Simulation summary

We ran B2GP-PLYP-D3(BJ)//ωB97X-D3(BJ) on the gas-phase ion-pair formation e⁻ + Ir(MeCp)(C4H6) → Ir(C4H6)⁺ + MeCp⁻ + e⁻ (ligand: butadiene) (remark: not checked against measurements) and found that its 0 K thermochemical threshold energy is 10.27 eV.
We ran rev-vdW-DF2 on SiF3I* → SiF3* + I* on the Si-terminated TaSi2(10-12) surface (remark: not checked against measurements; the surface itself rearranges) and found that its reaction energy with each species adsorbed separately is -1.33 eV.
When Mo on Ta's site in Ta (Im-3m) is calculated with LAK + defect scattering theory (remark: spin-orbit coupling would change it), the residual resistivity per atomic percent in the dilute limit is 1.22 μΩ cm per at.%.
When gaseous Ag(NH3) (name: amminesilver) is calculated with binary-encounter-Bethe (BEB) theory on Hartree-Fock orbitals with an ωB97M-V threshold (remark: not checked against measurements; Hartree-Fock's electronic state may differ from DFT's), the ionization rate constant K_iz for Maxwellian electrons at T_e = 2 eV is 2.1e-15 m³/s, the ionization rate constant K_iz for Maxwellian electrons at T_e = 3 eV is 7.6e-15 m³/s, the ionization rate constant K_iz for Maxwellian electrons at T_e = 5 eV is 2.6e-14 m³/s and the ionization rate constant K_iz for Maxwellian electrons at T_e = 10 eV is 8.4e-14 m³/s.
We ran ωB97X-D3(BJ) on gaseous Sb(NH2)2⁻ (singlet, anion of: diamidoantimony) and found that its r(Sb-N) (center to ligand) is 2.106 Å and its ∠N–Sb–N is 100 degrees.
We ran transition-state theory with Eckart tunneling on PW6B95-D3(BJ)//ωB97X-D3(BJ) on the vapor-phase oxidative addition (OA) step RuCl4 + H2 → RuH2Cl4 (remark: the same calculation in ωB97M-V missed its lab check on rates; a ground state's spin is unsure; spin-contaminated; part of the path wasn't followed, so the barrier may be higher; a far lower saddle may exist; may be far slower at low pressure) and found that its log10(k_∞/cm³ molecule⁻¹ s⁻¹) at 100 °C is -27.1, its log10(k_∞/cm³ molecule⁻¹ s⁻¹) at 200 °C is -23.7, its log10(k_∞/cm³ molecule⁻¹ s⁻¹) at 300 °C is -21.5 and its log10(k_∞/cm³ molecule⁻¹ s⁻¹) at 400 °C is -20.0.
We ran r²SCAN+rVV10 on Ti(OiPr)4 adsorbed on hydroxylated bixbyite Y2O3(111), with 3.1 bridging OH per nm² (molecular adsorbate, areal density 0.52 nm⁻²) (remark: not checked against measurements) and found that its adsorption energy E_ads (negative = exothermic) is -3.25 eV.
When a pair of substitutional Mo and S atoms on the Cu sublattice of Cu (Fm-3m) (108-site supercell, 3.92 Å apart, on lattice sites 3.57 Å apart, sharing no host neighbours) is calculated with RPBE on rescaled r²SCAN geometries (remark: the same calculation in r2SCAN missed its lab check on indium's pairs in Cu and Ag; the interaction reaches far, so further shells and periodic images may matter), the binding energy (positive for attraction) is -0.093 eV.
When Ag on Zr's site in ZrO2 (Pca21) is calculated with r2SCAN meta-GGA, the Q_Bader(Ag), q = +1 is 1.47 e, the Q_Bader(Ag), q = 0 is 1.35 e, the Q_Bader(Ag), q = -1 is 1.24 e, the Q_Bader(Ag), q = -2 is 1.04 e and the Q_Bader(Ag), q = -3 is 0.70 e.
When the reaction Ni(CO)4* → Ni(CO)3* + CO* on Ni/Si-terminated NiSi(111) precovered with 2.6 Si per nm² (1.16 nm² cell) is calculated with RPBE//rev-vdW-DF2 (remark: only an estimate, as no saddle converged), the E_TS relative to the gas-phase reactant is 1.34 eV.
We ran HSE06 hybrid DFT on As on Si's site next to a vacancy of O in α-quartz SiO2 (P3221) (net spin 1 μB at charge +2 and 0 μB at charge +1, in a metastable form at charge +2) (remark: such barriers missed their lab check, and real ones can be far lower) and found that its classical hole capture barrier at charge +1 from the configuration coordinate diagram is 0.14 eV.
When solid Ga(C5H11N)Cl3 (SMILES of C5H11N: C1CCNCC1) (P-1 phase, molecular solid, 2 formula units in each primitive cell) is calculated with rev-vdW-DF2, the average Ga–Cl bond length is 2.184 Å, the average Ga–N bond length is 2.000 Å, the min. intermol. Cl-H dist. is 2.33 Å, the min. intermol. Cl-N dist. is 3.35 Å, the min. intermol. Cl-C dist. is 3.64 Å and the min. intermol. Ga-Cl dist. is 4.30 Å.
When the C_Si defect 1.9 Å beneath the Co/Si-terminated (110) surface of CoSi2 is calculated with rev-vdW-DF2, the signed vertical distance of C above the clean slab's top atoms is -2.43 Å, the off-site displacement of C is 0.67 Å, the r(C–nearest Co) is 1.85 Å, the Bader net atomic charge Q(C) is -0.77 e and the maximum host-atom displacement Δr_max is 1.10 Å.
When the net reaction Mo(PF3)6(g) + Si2H6(g) = MoSi2(s) + 6PF3(g) + 3H2(g) is calculated with ωB97M-V with measured sublimation enthalpies and rev-vdW-DF2's formation energy of the solid (remark: this method missed its lab check), the ΔH_r at 298 K is 0.32 eV.
We ran optB88-vdW//r²SCAN+rVV10 on the reaction O-H* + Ru(cymene)(chd) → O-Ru(chd)(cymene·H)* (Ru(cymene)(chd) = (1,3-cyclohexadiene)(p-cymene)ruthenium) on amorphous TiO2 surface bearing 4.1 OH groups per nm² (in-plane cell area 1.46 nm²) (remark: not checked against measurements; one patch of a glass that a learned potential made) and found that its reaction energy before product desorption, relative to the separated reactants is -1.25 eV.
When the gas-phase electron-impact dissociative ionization e + Sn(O)H → SnH⁺ + O + 2e is calculated with ωB97M-V//ωB97X-D3(BJ) (remark: not checked against measurements), the 0 K thermochemical threshold energy is 10.80 eV.